Simulation summary

rock-salt TiN (Fm-3m) by DFT-r2SCAN → ΔEf -2.0 eV atom⁻¹; vs experiment: formation enthalpy -80.5 kcal/mol (face-centred cubic)
Ga8 Hf1 Ni10 Zn1 (I4/m) by DFT-r2SCAN → mean atomic volume 12 Å3/atom
As2 K3 Li1 Mg1 Ni1 S2 (P2221) by DFT-r2SCAN → calculated electronic band gap 0.4 eV
GdIn6GaSe20 (P21) by DFT-r2SCAN → crystallographic density Dx 4.88 g/cm^3, energy relative to the most stable decomposition products 68 meV per atom, energy of cohesion 3.13 eV atom⁻¹
Ir1 Ni1 (I41/amd) by DFT-r2SCAN → crystallographic density Dx 16.83 g/cm^3, energy relative to the most stable decomposition products -16 meV per atom, energy of cohesion 5.91 eV atom⁻¹, DOS at EF 0.98 per eV per atom
Ti4CoBe3 (R-3m), (01-15) surface by DFT-r2SCAN → workfunction 3.9 eV
Na2 O7 Ti3(100) slab (P21/m), on: anion by DFT-r2SCAN → E_ads(H) on an anion 0.61 eV
Ni1 P40 Si19 Zn20 (P1) by DFT-r2SCAN → compression modulus 92 GPa
Al10 Gd12 Mg3 O48 Si6 (R-3) by DFT-HSE06 → calculated electronic band gap 5.6 eV
Cu1 Ga7 Gd8 O24 (P21/c) by DFT-r2SCAN → mean atomic volume 11 Å3/atom
Ge2 Sc1 Se6 V1 (F222) by r²SCAN+rVV10 → crystallographic density Dx 4.96 g/cm^3, energy of cohesion 4.15 eV atom⁻¹, DOS at EF 0.238 per eV per atom
wurtzite BAs(10-13) slab (P63mc) by DFT-r2SCAN → surface energy per unit area 1.6 J m-2